DFT results

Task: estimate the HISS result for the H_i–Zn_Si pair in diamond cubic silicon [Fd-3m, #227] (spin magnetic moments of 1 and 0 μB in charge states 0 and -1, respectively).
Answer: configuration coordinate displacement ΔQ for the 0/-1 transition 1.49 amu^½ Å and maximum atomic displacement between charge states 0 and -1 0.11 Å

Task: estimate the HSE06 result for the Os_Ga defect in IGZO [P2/m, #10] (cation-ordered cell, M = 1 μB at charge +2, M = 0 μB at charge +1) (remark: the spin is unsure).
Answer: configuration coordinate displacement ΔQ for the +2/+1 transition 2.05 amu^½ Å and maximum atomic displacement between charge states +2 and +1 0.10 Å